crystal & space group & case & functional & result \\
\hline
In6PAs5 & Pm & - & r2SCAN & mean In–neighbor distance (4 nearest neighbors) 2.631 Å \\
Ba$_2$SrSi$_6$ & No. 164 & (11$\bar{2}$0)-oriented surface, 8.0 Å thick & PET-OMat-S (machine-learned potential) & surface energy 0.50 J/m² \\
YNi2Si2 & I4/mmm & (100) surface, 6.0 Å film & PW91 & electron work function 4.21 eV \\
Ni$_3$Ga$_2$Sb$_2$ & No. 12 & (110)-oriented surface, 10.9 Å thick & LDA & electron work function 4.64 eV \\
PbSnI$_6$ & No. 146 & - & r2SCAN+D3(BJ) & hole conductivity effective mass (directional harmonic mean) 1.048 m₀ \\
ordered Ba$_{0.5}$Ca$_{0.5}$Sb$_2$ & No. 6 & Ge at the Sb position (site 4 of 4), 1 out of 16 & PBE & average DOS within approximately ±0.4 eV of the Fermi level 0.266 states/eV per atom \\
ordered Hg$_{0.5}$Zn$_{0.5}$S & No. 156 & Ga at the Hg position (site 3 of 3), 1 out of 9 & PBE+D3(BJ) & computed widest band gap in the vicinity of the Fermi level 0.267 eV; computed gap between the highest occupied and lowest unoccupied levels 0.000 eV \\
GdInN$_2$ & No. 166 & (11$\bar{2}$0)-oriented surface, 7.0 Å thick & PBE & magnetic moment 1.75 μ_B/atom \\